Computed values

hybrid DFT (HSE06) gives silver in an interstitial position in quartz (silicon(IV) oxide) (space group #154) (charge 0, spin 1/2, about C2 symmetry, nucleus: O with 2 Si at 1.60 to 1.63 Å, 3.68 Å from the atom with the most spin, mean of 2 alike) (remark: this charge is never the stable one) a p-projected spin magnetization within the atom's PAW sphere of 0.005 electrons.